Calculated properties

formula; case; method; remark; result
gas-phase reaction Rh(MeCp)(C2H4)2 + H2 → RhH(C2H4)2 + MeCpH; -; CCSD(T)//PBE0-D3(BJ); not checked against measurements; ΔrH(298 K) 186.1 kJ/mol
gas-phase reaction Hf(CH3)2Cp2 → Hf(CH2)Cp2 + CH4; -; ωB97M-V//PBE0-D3(BJ); not checked against measurements; heat of reaction, ΔH, at 298 K 179.8 kJ/mol
gas-phase oxygen transfer Rh(acac)(CO) + N2O → RhO(acac)(CO) + N2; acac: acetylacetonate; r2SCAN-D4//ωB97X-D3(BJ); the same calculation in ωB97M-V missed its lab check on transition metals' reaction enthalpies; reaction enthalpy ΔH_r (298 K) -145.8 kJ/mol
gas-phase reaction GeMe3(nBu) → GeHMe3 + C4H8; C4H8: 1-butene; r2SCAN-D4//PBE0-D3(BJ); not checked against measurements; ΔrH(298 K) 108.0 kJ/mol